According to transition-state theory on PBEsol with r2SCAN+rVV10's prefactor, a Ru adatom on a pseudomorphic monolayer of Pt on Ru(0001) (remark: not checked against measurements; the added element's arrangement is assumed) has a rate per path of hopping in the easiest direction (25 °C) of 4.7e+09 s⁻¹, a rate per path of hopping in the easiest direction (100 °C) of 1.6e+10 s⁻¹ and a rate per path of hopping in the easiest direction (250 °C) of 6.1e+10 s⁻¹.
At the transition-state theory on RPBE with r2SCAN+rVV10's prefactor level, a single Rh adatom on the Mo(110) surface (remark: the same calculation in r2SCAN+rVV10 missed its lab check on barriers) shows a rate per path of hopping in the easiest direction (25 °C) of 130 s⁻¹, a rate per path of hopping in the easiest direction (100 °C) of 14000 s⁻¹, a rate per path of hopping in the easiest direction (250 °C) of 2.9e+06 s⁻¹ and a rate per path of hopping in the easiest direction (400 °C) of 5.6e+07 s⁻¹.
At the transition-state theory on PBEsol with r2SCAN+rVV10's prefactor level, an isolated Co adatom on Cu(100) with 25% Ni in the top layer (remark: not checked against measurements; the added element's arrangement is assumed) shows a rate per path of hopping in the easiest direction (25 °C) of 1.5e-05 s⁻¹, a rate per path of hopping in the easiest direction (100 °C) of 0.046 s⁻¹, a rate per path of hopping in the easiest direction (250 °C) of 460 s⁻¹ and a rate per path of hopping in the easiest direction (400 °C) of 75000 s⁻¹.
According to transition-state theory on RPBE with r2SCAN+rVV10's prefactor, an isolated Ru adatom on W(110) with 25% Zn in the top layer (remark: not checked against measurements; the added element's arrangement is assumed) has a rate per path of hopping in the easiest direction (25 °C) of 7.6e-14 s⁻¹, a rate per path of hopping in the easiest direction (100 °C) of 1e-08 s⁻¹, a rate per path of hopping in the easiest direction (250 °C) of 0.0068 s⁻¹ and a rate per path of hopping in the easiest direction (400 °C) of 12 s⁻¹.
According to transition-state theory on PBEsol with r2SCAN+rVV10's prefactor, a single copper adatom on iridium (111) subjected to 1.5% in-plane biaxial compression (remark: not checked against measurements) has a rate per path of hopping in the easiest direction (25 °C) of 5.2e+09 s⁻¹, a rate per path of hopping in the easiest direction (100 °C) of 1.8e+10 s⁻¹ and a rate per path of hopping in the easiest direction (250 °C) of 7e+10 s⁻¹.